Computed values

## Sn₄Au₃Li [P6₃mc]
DFT-r2SCAN results
E_form: -0.25 eV per atom